Calculated properties

Calculations on a surface Ir atom (bonded to 9 Ir, and to Ru of the adsorbate; 0.1 Å above the adsorbate-free surface's top heavy atom) beside the adsorbed product of the step RuO4 → RuO3* + O* on bare (111)-oriented iridium surface (coverage 0.98 per nm²) with r2SCAN+rVV10 (remark: the product may have lower forms) yield a shortest bond length Ir-Ir of 2.67 Å, a longest bond length Ir-Ir of 2.82 Å and a bond length Ir-Ru (to the adsorbate) of 2.52 Å.